With harmonic transition-state theory on r2SCAN+rVV10//rev-vdW-DF2, we obtain for the reaction Ni(acac)2* → Ni(CH3C(O)CC(CH3)O)(acac)* + H* on Al/Ni-terminated NiAl(110) precovered with 3.0 C2H5 per nm² (1.64 nm² cell, acac: acetylacetonate) (remark: the same calculation in rev-vdW-DF2 missed its lab check on clean surfaces' barriers; any barrier to entering the layer is left out; may be too fast, as any rise to the separated fragments isn't counted) a log10 of the reaction probability per collision from the gas (300 °C, if the layer doesn't block it) of -6.0. With PBEsol on rescaled r2SCAN geometries, we obtain for S bound to the Si vacancy in Ni2Si (dinickel silicide) in #62 (remark: not checked against measurements; the small cell strains the interstitial, raising its energy) a log10 of the vacancies per host atom needed to trap half of the S (100 °C) of -64.0, a log10 of the vacancies per host atom needed to trap half of the S (400 °C) of -35.6 and a log10 of the vacancies per host atom needed to trap half of the S (800 °C) of -22.4. Calculations on a Cl atom (in BCl2; bonded to B) of the adsorbed product of the step BCl3 → BCl2* + Cl* on clean Pt(111) (adsorption density 0.94 nm⁻²) with RPBE ΔSCF on r2SCAN+rVV10 geometries (remark: its lab check passed, but had no case like this; the program warned about the relaxation's electronic state; the product may have lower forms) yield a core-level Cl 2p3/2 binding energy (from the Fermi level, calibrated to one measured line) of 198.42 eV. Calculations on the gas-phase abstraction Ru(CH2CHCH2)2(cod) + OH → Ru(cyclo[CH2CH2CHCHCH2CHCHCH])(CH2CHCH2)2 + H2O (cod: 1,5-cyclooctadiene) with transition-state theory with Eckart tunneling on PBE0-D3(BJ)//ωB97X-D3(BJ) (remark: not checked against measurements; overstated, as the saddle lies below the reactants) yield a log10 of the rate constant in cm³ molecule⁻¹ s⁻¹ (100 °C, high-pressure limit) of -10.2, a log10 of the rate constant in cm³ molecule⁻¹ s⁻¹ (200 °C, high-pressure limit) of -10.7, a log10 of the rate constant in cm³ molecule⁻¹ s⁻¹ (300 °C, high-pressure limit) of -11.0 and a log10 of the rate constant in cm³ molecule⁻¹ s⁻¹ (400 °C, high-pressure limit) of -11.2. With r2SCAN-D4//ωB97X-D3(BJ), we obtain for gaseous PtHMe(cod) (name: (1,5-cyclooctadiene)hydrido(methyl)platinum) (remark: not checked against measurements; the ion is at best metastable) an anion vertical detachment energy of 0.26 eV. Calculations on the band of the symmetric C-H stretch of CH3 bonded to N (3 modes per cell) at the reacting site before the step N-Hf(NH2)(NMe2)2* + NH3 → N-Hf(NH2)2(NMe2)* + HNMe2 (earlier: Hf(NMe2)4 binds at N-H and loses NMe2 as HNMe2, then NH3 replaces the grafted group's NMe2 with NH2, releasing HNMe2) on β-phase Si3N4 (0001) surface with areal densities of 6.0 NH2/nm² and 6.0 NH/nm² (supercell cross-section 1.5 nm²) with r2SCAN+rVV10 yield a mean length of the stretching bonds of 1.104 Å and a Cartesian force constant between the bond's two atoms (along the bond) of 26.4 eV/Å². With DFT-r2SCAN, we obtain for a single interstitial Mg atom in a-Zn2SiO4 (charge: +2, configurational average over supercells) (remark: not checked against measurements; a learned potential made the glass) a barrier to migrate 10 Å from its lowest site of 2.00 eV. Calculations on the reaction Ru(Me-amd)2(CO)2* → Ru(CH3NC(CH3)NCH2)(Me-amd)(CO)2* + H* on Ru(0001) precovered with 4.4 C2H5 per nm² (1.59 nm² cell, Me-amd: N,N'-dimethylacetamidinate) with r2SCAN+rVV10//rev-vdW-DF2 (remark: the same calculation in rev-vdW-DF2 missed its lab check on clean surfaces' barriers; the layer rearranges into a higher form than its reference, and a lower one may exist; the search may have missed a lower arrangement of the layer; it binds differently on the clean surface) yield an energy of the transition state less that on the clean surface, both relative to the gas of 3.06 eV. Calculations on H at an interstitial site in amorphous In-Ga-Mg oxide (In:Ga:Mg = 1:1:1 at. ratio) (model 4 (154 atoms/cell)) with r2SCAN + transition-state theory (remark: a learned potential made the glass; not checked against measurements) yield a ratio of the proton's diffusivity to the deuteron's (at 100 °C) of 1.4, a ratio of the proton's diffusivity to the deuteron's (at 200 °C) of 1.4, a ratio of the proton's diffusivity to the deuteron's (at 300 °C) of 1.4 and a ratio of the proton's diffusivity to the deuteron's (at 400 °C) of 1.4. Calculations on BaZrO3 perovskite with combined Bi_Ba and K_Ba substitution (1 and 1 per 8 f.u.) (lowest-energy configuration found, zero stress, space group Pm, pseudocubic axes with a ≤ b ≤ c) with DFT (LDA) (remark: not checked against measurements; the cell is polar, so this may be a frozen ferroelectric's response; includes local shifts around the defects) yield an ionic polarization from formal charges of 15.9 μC/cm². With LAK on r2SCAN geometries, we obtain for an O atom (bonded to 4 In at 2.07 to 2.38 Å) in non-crystalline In-Ga oxide of metal composition In:Ga = 1:1 (melt-quench model no. 5, without defects) (remark: such values missed their lab check; a learned potential made the glass) a quadrupole coupling C_Q of ¹⁷O of -1.97 MHz. Calculations on CH3O(ads) on Rh(100) (cell cross-section 1.16 nm^2) with RPBE//rev-vdW-DF2 (remark: the surface itself rearranges; at best metastable in rev-vdW-DF2; a forced packing, past saturation) yield a mean formation energy per adsorbate (12.0 per nm², against CH4(g), H2O(g) and H2(g)) of 2.79 eV. With transition-state theory on PBEsol with r2SCAN+rVV10's prefactor, we obtain for a single Co atom adsorbed at an A-type, square-microfaceted step of Au(111) (remark: the same calculation in r2SCAN+rVV10 missed its lab check on barriers) a rate per path of hopping along the step's foot (25 °C) of 4.2 s⁻¹, a rate per path of hopping along the step's foot (100 °C) of 1100 s⁻¹, a rate per path of hopping along the step's foot (250 °C) of 630000 s⁻¹ and a rate per path of hopping along the step's foot (400 °C) of 2.1e+07 s⁻¹. With r2SCAN+rVV10, we obtain for anatase-type TiO2 with Ti-site co-doping by 1 Bi and 1 Ta per 16 formula units (stress-free P1 structure, lowest-energy arrangement identified) (remark: not checked against measurements) a mean bond length of Ti of 1.942 Å, a shortest bond of Ti of 1.720 Å, an effective coordination number of Ti of 5.7, a largest displacement of Ti from its ideal site of 0.27 Å, a mean bond length of Bi of 2.249 Å and a shortest bond of Bi of 2.183 Å. Calculations on hexagonal MoSe2 (2H, P63/mmc) with 6.25% I occupancy of the Se site (2.0×10²¹ I atoms/cm³) (bulk layered structure, periodically repeated neutral impurities, r2SCAN+rVV10 lattice of the pure host, spin-orbit coupling not included) with LAK on r2SCAN+rVV10 geometries (remark: not checked against measurements; its carriers are neither clearly free nor bound) yield an energy of the conduction valley at 0.25 of the way from K to H relative to the band edge (undoped host) of 0.172 eV, a depth of the valence valley at K below the valence band edge (undoped host) of 0.315 eV and a change on doping in the depth of the valence valley at K below the valence band edge of -0.021 eV. Calculations on carbon substituting for oxygen together with added hydrogen near the amorphous HfO2/amorphous InGaZnO4 interface (z = 3.7 Å into amorphous InGaZnO4, with z = 0 at interface 2) with DFT-HSE06 (remark: one site in one model; includes a wider rearrangement of the stack; an unsure charge correction; not checked against measurements) yield a binding energy (positive if bound) relative to a free H atom (charge +4 before and after) of -0.64 eV.